Calculated properties

Task: estimate the rev-vdW-DF2 result for NH3 adsorbed on Ru(0001) precovered with 1.9 Me-amd per nm² (1.59 nm² cell, Me-amd: N,N'-dimethylacetamidinate).
Answer: d_min(N–Ru), adsorbate N to surface Ru 2.21 angstrom and longest N–H bond in the adsorbed species 1.03 angstrom